Calculated properties

| Formula | Symmetry | System | Theory | Remark | Result |
|---|---|---|---|---|---|
| Al3Li | Pm-3m | stoichiometric crystal | RPBE + transition-state theory with r2SCAN vibrations | the same calculation in r2SCAN missed its lab check on diffusion in compounds; a lower path may exist | Arrhenius activation energy at 300 °C of the net-transport (not tracer) diffusivity of whole formula units 1.62 eV; log10 of the net-transport (not tracer) diffusivity of whole formula units in cm²/s at 100 °C -22.7; log10 of the net-transport (not tracer) diffusivity of whole formula units in cm²/s at 300 °C -14.8; log10 of the net-transport (not tracer) diffusivity of whole formula units in cm²/s at 400 °C -12.7 |
| gas-phase dissociative electron attachment e⁻ + SnH2Et2 → SnHEt2 + H⁻ | - | - | B2GP-PLYP-D3(BJ)//ωB97X-D3(BJ) | not checked against measurements | thermochemical threshold energy at 0 K 2.63 eV |
| LaF3 (0001) surface | - | reaction La* + 3 F* + en(g) → La vacancy + LaF3(en)(g) (en = ethylenediamine) at a top La atom (originally bonded to 9 F), 1.33 nm² slab cell | rev-vdW-DF2//r2SCAN+rVV10 | not checked against measurements | overall reaction energy per atom removed 3.84 eV |
| clean Mo(110) | - | Mo(CO)6 adsorbed on a full inhibitor layer of 2,2,6,6-tetramethyl-3,5-heptanedione (enol) (bound by Hthd → C11H19O2* + ½ H2; 1.3 per nm²), less one molecule per cell,, in-plane cell area 1.54 nm² | transition-state theory on optB88-vdW//r2SCAN+rVV10 | not checked against measurements; the adsorbed molecule has taken so much charge that it has all but reacted; with estimated vibrations | Arrhenius activation energy of molecular desorption (250 °C) 4.60 eV; log10 of the rate constant of molecular desorption in s⁻¹ (150 °C) -34.3; log10 of the rate constant of molecular desorption in s⁻¹ (250 °C) -23.8; log10 of the rate constant of molecular desorption in s⁻¹ (350 °C) -16.7 |
| gaseous Mo(PhMe)2 | - | at 10 Pa with 100 Pa N2 as the bath gas | unimolecular rate theory on PBE0-D3(BJ) | the same calculation in ωB97M-V missed its lab check on main-group rates | log10 of an upper bound on the total one-step unimolecular decomposition rate in s⁻¹ (100 °C) -28.1; log10 of an upper bound on the total one-step unimolecular decomposition rate in s⁻¹ (200 °C) -17.8; log10 of an upper bound on the total one-step unimolecular decomposition rate in s⁻¹ (300 °C) -11.1; log10 of an upper bound on the total one-step unimolecular decomposition rate in s⁻¹ (400 °C) -6.5; temperature at which an upper bound on the total one-step unimolecular decomposition rate reaches 0.01 s⁻¹ 535 °C |
| P substituting for Ti at the (131) twin boundary in C54 TiSi2 | - | one solute atom per 0.73 nm², with a the shortest axis and c the longest | RPBE | not checked against measurements | Rice-Wang change in the work of separation per solute atom (negative if embrittling) (solute left where the cleavage finds it) -1.46 eV |
| ordered Ga0.125Al0.875N | Cm | P interstitial (P_i), chemically ordered alloy | r²SCAN | this charge state isn't settled | distance from the P atom to its nearest neighbour, N (charge +5) 1.65 Å; distance from the P atom to its nearest neighbour, N (charge +3) 1.72 Å; distance from the P atom to its nearest neighbour, N (charge 0) 1.62 Å; distance from the P atom to its nearest neighbour, N (charge -1) 1.70 Å |
| Ce-doped polar orthorhombic (Pca2_1) ZrO2 with Ce on 6.25% of cation sites, the dopants filling adjacent cation planes normal to the polar phase's c axis in turn | - | zero stress, Zr30Ce2O64 supercell, homogeneous switching via Pbcm with O atoms crossing the cation planes | HSE06 on r2SCAN+rVV10 geometries | - | calculated band gap (at the transition state) 3.91 eV |
| anatase TiO2 | - | F replacing O (F_O), most stable geometry for each charge state | DD-r2SCAN | not checked against measurements | lowest principal value of the elastic dipole (positive if it expands the crystal) (charge +1, Fermi level at the valence band top) 2.1 eV; middle principal value of the elastic dipole (positive if it expands the crystal) (charge +1, Fermi level at the valence band top) 2.6 eV; highest principal value of the elastic dipole (positive if it expands the crystal) (charge +1, Fermi level at the valence band top) 2.7 eV |
| one zirconium atom on an unsupported, defect-free monolayer of GaS | - | - | r2SCAN+rVV10 | not checked against measurements; the atom pulls one of the sheet's from its place; a trap on the path costs more to leave; assumes that the spin changes freely | barrier to pass through the sheet from where it lands 0.96 eV |
| α-cristobalite SiO2(101) with 4.9 Q3 silanols (single Si-OH) per nm² | - | reaction In-O-H* + HfCl4 → In-O-HfCl3* + HCl (next cycle's ligand exchange; following O-H* + InMe3 → O-InMe2* + CH4 and then O-InMe2* + H2O → O-InMe(OH)* + CH4 and then O-InMe(OH)* + H2O → O-In(OH)2* + CH4; the grafted In is bonded to one O and one OH of the surface), in-plane supercell area 1.63 nm² | ωB97M-V//r2SCAN+rVV10 | r2SCAN+rVV10 missed its lab check on barriers | activation barrier (from the adsorbed state) 1.31 eV; transition-state energy (relative to the separated reactants) -0.91 eV; reverse barrier (from the adsorbed products) 0.03 eV; overall barrier (largest rise from any state to a later one, desorption included) 1.63 eV |
| amorphous In-Ga-Zn oxide (In:Ga:Zn = 3:1:2) | - | O atom (neighbours Zn at 1.79 Å (which has 3 O), In at 2.06 Å (5 O), In at 2.06 Å (5 O); 3.19 Å from the defect) at an O vacancy (charge +2; the missing O was bonded to 2 In, 1 Ga and 1 Zn; nearest metals In at 2.1 Å, In at 2.3 Å, Ga at 2.4 Å, Zn at 2.9 Å and Ga at 3.3 Å), 1 eV broadening, energy scale calibrated to ZnO's measured peak | r2SCAN with half a core hole | such values missed their lab check; a learned potential made the glass; includes a lasting rearrangement of the glass | onset of the O K-edge absorption (where the cross-section reaches 0.25 Mb) 531.53 eV; centroid of the O K-edge absorption (over 528 to 548 eV) 538.71 eV; peak energy of the O K-edge absorption (1st of 3 peaks) 533.5 eV; peak energy of the O K-edge absorption (2nd of 3 peaks) 534.9 eV; peak energy of the O K-edge absorption (3rd of 3 peaks) 540.7 eV |
| tetragonal (P42/nmc) HfO2 with In on 12.5% of the cation sites and Ta on 12.5% of the cation sites | - | stress-free, one quasi-random Hf24In4Ta4O64 cell | r2SCAN+rVV10 | the tetragonal cell is distorted, and is tetragonal only on average | effective coordination number of In 5.8; mean bond length of In 2.165 Å; effective coordination number of Hf 6.5; mean bond length of Hf 2.127 Å; effective coordination number of Ta 5.5; mean bond length of Ta 1.989 Å |
| the reaction CH2CH* → CH2* + CH* on Al-terminated Al3Ta(110) | - | - | r2SCAN+rVV10//rev-vdW-DF2 | the same calculation in rev-vdW-DF2 missed its lab check | activation barrier from the adsorbed reactant 1.22 eV |
| Al0.25Ga0.75N/Si3N4 heterostructure formed on the polar surfaces of Al0.25Ga0.75N | - | Si atom (bonded to 4 N at 1.70 to 1.87 Å; 3.1 Å from the defect's centre; 2.2 Å into the amorphous Si3N4 from the interface at the metal face (0001) of Al0.25Ga0.75N) at an N dangling bond (backed by two Si) (charge +1; 3.5 Å into the amorphous Si3N4 from the interface at the metal face (0001) of Al0.25Ga0.75N) in a stack | HSE06 ΔSCF | atoms' shifts narrowly missed their lab check; one small model of the interface; the frozen core made Si's shifts 12% too large in test molecules | core-level Si 2p binding-energy shift (relative to the same atom without the defect) 0.42 eV |
| dissociative electron capture by HBr yielding Br⁻ + H in the gas phase | - | - | B2GP-PLYP-D3(BJ)//ωB97X-D3(BJ) | not checked against measurements | thermochemical threshold energy at 0 K 0.32 eV |
| thermal ALD of NiSi2 on Si-terminated NiSi2(111) from Ni(iPr-dad)2, then SiHCl3, then H2 | - | doses: 10 Pa for 2 s then 100 Pa for 10 s then 100 Pa for 10 s, with 5 s purges, iPr-dad: 1,4-diisopropyl-1,4-diazabutadiene | a mean-field microkinetic model on r2SCAN+rVV10//rev-vdW-DF2 (worse than guessing on published processes) | this model missed its lab check; growth from the precursor alone may be false; the model has no sink for the precursor's carbon, so any that stays limits growth; some by-products' volatility is assumed; saturation is unsure, as dense layers rebuild the surface; no growth of NiSi2; that may be false, as this functional puts deposition too far uphill | net Ni growth per cycle (100 °C) 0.00 atoms/nm²; net Si growth per cycle (100 °C) 0.00 atoms/nm² |
| free-standing (001) slab of nonpolar orthorhombic (Pbcn) HfO2 with 6 cation layers | - | Miller indices referred to a 4.9 × 5.7 × 5.2 Å cell, clean surface | LDA on r2SCAN+rVV10 geometries | not checked against measurements | surface energy (mean of both faces) 1.87 J/m2; energy relative to the bulk monoclinic (P21/c) phase 728.5 meV per cation; energy of the crystal that it was cut from relative to the bulk monoclinic (P21/c) phase 184.9 meV per cation; magnitude of the difference between its faces' vacuum levels 0.00 eV |
| surface step WCl2* + H* → WCl* + HCl* on the (110) face of tungsten | - | - | harmonic transition-state theory on optB88-vdW//rev-vdW-DF2 | the same calculation in rev-vdW-DF2 missed its lab check on barriers; only an estimate, as no saddle converged | log10 of the forward rate constant in s⁻¹ (200 °C, per site at unit coverages) -13.4; log10 of the forward rate constant in s⁻¹ (300 °C, per site at unit coverages) -8.3; log10 of the forward rate constant in s⁻¹ (400 °C, per site at unit coverages) -4.7; log10 of the backward rate constant in s⁻¹ (300 °C, per site at unit coverages) 10.8 |
| clean (0001) surface of β-Si3N4 | - | surface N atom (bonded to 3 Si; 0.4 Å below the adsorbate-free surface's top heavy atom; one of 2 alike) beside reacted WF6 (split into F4W (on N and Si) and 2 × F (on Si)), adsorbed at an areal density of 0.67/nm² | r2SCAN ΔSCF on r2SCAN+rVV10 geometries | its lab check passed, but had no case like this; the surface is metastable, as it has a lower form; other products may be lower | core-level N 1s binding energy (from the vacuum level of the adsorbate-free surface, calibrated to one measured line) 402.49 eV; core-level N 1s binding-energy shift (relative to the substrate's own line) -0.15 eV; initial-state part of the N 1s shift (relative to the substrate's own line) -0.08 eV; final-state (screening) part of the N 1s shift (relative to the substrate's own line) -0.07 eV |
| In1 P1 | - | F replacing P (F_P), uncharged defect, fluorine relaxed away from the ideal site, effectively an interstitial with an adjacent vacancy | GGA-PBEsol | rough, as an atom is too loosely held to be harmonic | stretching force constant between F and In (the 2 nearest In among the neighbors of F and of its starting site) 3.4 eV/Å²; stretching force constant between F and In (the 3rd nearest In among the neighbors of F and of its starting site) -0.1 eV/Å²; stretching force constant between F and In (the 4th nearest In among the neighbors of F and of its starting site) -0.2 eV/Å² |
| In-doped tetragonal (P42/nmc) ZrO2 with In on 6.25% of cation sites and compensating vacancies on 1.56% of O sites | - | Zr30In2O63 SQS supercell, one configuration, matched to the polar phase's (111) plane at -2% biaxial strain, own lowest-energy orientation | r²SCAN | not checked against measurements; the tetragonal cell is distorted, and is tetragonal only on average | mean optical permittivity 4.98 |
| the gas-phase protolysis Cu(iPr-amd) + HCOOH → Cu(HCOO) + HiPr-amd | - | HiPr-amd: N,N'-diisopropylacetamidine, iPr-amd: N,N'-diisopropylacetamidinate | ωB97M-V//ωB97X-D3(BJ) | this method missed its lab check on transition metals' reaction enthalpies | reaction enthalpy at 298 K -30.0 kJ/mol; Gibbs energy of reaction at 100 °C and 1 bar -31.9 kJ/mol; Gibbs energy of reaction at 200 °C and 1 bar -32.8 kJ/mol; Gibbs energy of reaction at 300 °C and 1 bar -33.7 kJ/mol; Gibbs energy of reaction at 400 °C and 1 bar -34.7 kJ/mol |
| free-standing (111) slab of polar orthorhombic (Pca21) Hf0.5Zr0.5O2 with 2 cation layers | - | c-axis polarization, alternating hafnium and zirconium planes, uncovered surfaces | one-shot HSE06 on r2SCAN+rVV10 orbitals and geometries | not checked against measurements; the k-mesh can miss a band edge | ionisation energy (polarization's positive face) 7.24 eV; ionisation energy (polarization's negative face) 7.99 eV; electron affinity (polarization's positive face) 2.04 eV; electron affinity (polarization's negative face) 2.79 eV; calculated band gap (counting any surface states) 5.20 eV |